Calculated properties

Calculations on La4Y2Sn3N2 (Imm2) with hybrid DFT (HSE06) (remark: doubtful: it includes the strain energy of another functional's geometry) yield a formation energy of -1.1 eV per atom.
With hybrid DFT (HSE06), we obtain for TiPd4Al3 (R-3m) (remark: doubtful: it includes the strain energy of another functional's geometry) a formation energy of -1.0 eV per atom.
Calculations on NiNb2S4Se2 (C2/m) with HSE06+D3(BJ) (remark: doubtful: it includes the strain energy of another functional's geometry) yield a formation energy of -1.0 eV per atom.
With DFT-PBEsol, we obtain for Ag3InSn2 (Cmcm) a formation energy of 0.0 eV per atom.
With r2SCAN+rVV10, we obtain for TaWMo (Fmm2) (remark: doubtful: it includes the strain energy of another functional's geometry) a formation energy of -0.1 eV per atom.
With hybrid DFT (HSE06), we obtain for Zn3Ta2O8 (C2/c) a formation energy of -2.3 eV per atom.
Calculations on Sr3Pd2Al9 (Immm) with hybrid DFT (HSE06) yield a formation energy of -0.5 eV per atom.
With hybrid DFT (HSE06), we obtain for Ti2Nb2CN3 (C2/m) (remark: doubtful: it includes the strain energy of another functional's geometry) a formation energy of -1.3 eV per atom.